DFT results

- gaseous AlH2I, name: dihydridoiodoaluminium: ωB97M-V//ωB97X-D3(BJ) Al 3p share of the extra electron's orbital in the relaxed anion 60 %, Al 3s share of the extra electron's orbital in the relaxed anion 17 %, I 5p share of the extra electron's orbital in the relaxed anion 9 %, H 1s share of the extra electron's orbital in the relaxed anion 8 %, share of the extra electron's orbital in the relaxed anion that lies outside the free atoms' occupied shells 6 %, root-mean-square radius of the extra electron's orbital in the relaxed anion 2.1 Å
- slab model of the monoclinic Hf0.5Zr0.5O2 (010) surface (P21/c, free-standing, 8 cation layers), plane-by-plane Hf/Zr ordering, uncovered surfaces: r²SCAN+rVV10 (remark: not checked against measurements) mean bond length of O bound to 2 cations (at the face with the higher vacuum level) 1.98 Å, mean Bader charge of O bound to 2 cations (at the face with the higher vacuum level) -1.24 e, mean bond length of O bound to 4 cations (at the face with the higher vacuum level) 2.22 Å, mean Bader charge of O bound to 4 cations (at the face with the higher vacuum level) -1.37 e